DFT results

We ran WC on Ge2Si5C [Cmm2] and found that its DOS near EF (about ±0.2 eV) is 0.065 states/eV per atom.

We ran PBEsol+SOC on SnGe4 [R3m] (+1.6% uniaxial strain along [0001]) and found that its DOS near EF (about ±0.2 eV) is 0.064 states/eV per atom.

When S3TaTeW [P3m1] is calculated with r2SCAN+D3(BJ), the DOS near EF (about ±0.2 eV) is 0.426 states/eV per atom.

When CoMo4Nb [Cmm2] (under biaxial strain of +2.4% in the (001) plane, other dimensions fixed) is calculated with HISS, the DOS near EF (about ±0.2 eV) is 0.492 states/eV per atom, the strain energy Es is 32.59 meV per atom and the average in-plane stress (σxx + σyy)/2 (tensile > 0) is 13.78 GPa.

When B6Mo2Y [P6/mmm] is calculated with DFT (PBEsol), the DOS near EF (about ±0.2 eV) is 0.469 states/eV per atom, the G_VRH is 170.8 GPa, the Young's modulus (Voigt–Reuss–Hill average) is 420.8 GPa, the C11 is 533.4 GPa, the C12 is 92.49 GPa and the C13 is 194.8 GPa.

When hcp Rh [P63/mmc] is calculated with rSCAN, the DOS near EF (about ±0.2 eV) is 1.625 states/eV per atom and the mean magnitude of the group velocity on the Fermi surface is 4.157 10⁵ m/s.

We ran PBEsol+SOC on FeGa2Te4 [P-42m] (uniaxially strained by -3.6% along [001]) (remark: not the ground state) and found that its DOS near EF (about ±0.2 eV) is 0.451 states/eV per atom, its largest single-site spin moment (m_max) is 3.108 μB and its maximum absolute local orbital moment is 0.140 μB.

We ran DFT-LDA on Al3AsGaN3 [Amm2] (in the unit cell of GaAl3N3P) and found that its DOS near EF (about ±0.2 eV) is 0.080 states/eV per atom.

When AsCu3Se2Te2 [C2] is calculated with MS1, the DOS near EF (about ±0.2 eV) is 0.294 states/eV per atom.

When Mo3W5 [C2] is calculated with OFR2, the DOS near EF (about ±0.2 eV) is 0.508 states/eV per atom.

When HfCu2Al [P63/mmc] is calculated with LDA (VWN), the DOS near EF (about ±0.2 eV) is 0.340 states/eV per atom.

When AgAu3La2 [Pmm2] (in the unit cell of La2Au3Cu) is calculated with DFT (r2SCAN), the DOS near EF (about ±0.2 eV) is 0.678 states/eV per atom, the isotropically averaged Drude plasma energy is 4.804 eV and the bulk resistivity × MFP, directional mean is 13.00 10⁻¹⁶ Ω m².

We ran DFT (r2SCAN) on AuBa2Cu [R3m] (uniaxially strained by -1.2% along [1-100]) and found that its DOS near EF (about ±0.2 eV) is 0.650 states/eV per atom, its mean magnitude of the group velocity on the Fermi surface is 3.557 10⁵ m/s, its strain energy Es is 0.681 meV per atom and its stress along the uniaxial loading direction (positive for tension) is -0.430 GPa.

We ran HSEsol+SOC on CNbSiZr [P63mc] (in the unit cell of ZrNbAlC) and found that its DOS near EF (about ±0.2 eV) is 0.311 states/eV per atom.

We ran hybrid DFT (HSE06) on In4NAs2Bi [R3m] and found that its DOS near EF (about ±0.2 eV) is 0.102 states/eV per atom.

We ran LDA (VWN) on RhCoP [P4/nmm] and found that its DOS near EF (about ±0.2 eV) is 0.790 states/eV per atom.

When FeIr2Mg3 [P4/mmm] is calculated with BLYP (remark: not the ground state), the DOS near EF (about ±0.2 eV) is 0.671 states/eV per atom, the degree of spin polarisation around EF is -60.20 % and the largest single-site spin moment (m_max) is 2.740 μB.

We ran DFT (PBEsol) on BiIn4Sb2Se [I-42m] (under biaxial strain of +2% in the (100) plane, other dimensions fixed) and found that its DOS near EF (about ±0.2 eV) is 0.266 states/eV per atom, its strain energy Es is 6.904 meV per atom and its average in-plane stress (σxx + σyy)/2 (tensile > 0) is 1.500 GPa.

We ran hybrid DFT (HSE06) on InTi2W [P4/mmm] and found that its DOS near EF (about ±0.2 eV) is 0.428 states/eV per atom, its mean magnitude of the group velocity on the Fermi surface is 4.641 10⁵ m/s, its G_VRH is 73.16 GPa, its Young's modulus (Voigt–Reuss–Hill average) is 188.8 GPa, its C11 is 265.0 GPa and its C12 is 111.0 GPa.

When Pd2InGa [P4/mmm] is calculated with HISS, the DOS near EF (about ±0.2 eV) is 0.279 states/eV per atom, the mean magnitude of the group velocity on the Fermi surface is 10.19 10⁵ m/s, the G_VRH is 43.35 GPa, the Young's modulus (Voigt–Reuss–Hill average) is 118.2 GPa, the C11 is 185.3 GPa and the C12 is 126.1 GPa.

When AlGa2N2P [P3m1] ((11-20) in-plane biaxial strain of +2%) is calculated with HSEsol, the DOS near EF (about ±0.2 eV) is 0.044 states/eV per atom.

We ran DFT (PBEsol) on VCrB2 [Amm2] (at 2.5 GPa) and found that its DOS near EF (about ±0.2 eV) is 0.542 states/eV per atom and its mean magnitude of the group velocity on the Fermi surface is 3.557 10⁵ m/s.

When Ge2Nb2TiY [P4mm] (in the unit cell of YScNb2Ge2) is calculated with LDA (VWN), the DOS near EF (about ±0.2 eV) is 0.905 states/eV per atom.

We ran SCAN+rVV10 on Bi4GeHg2Si [I-4] and found that its DOS near EF (about ±0.2 eV) is 0.169 states/eV per atom.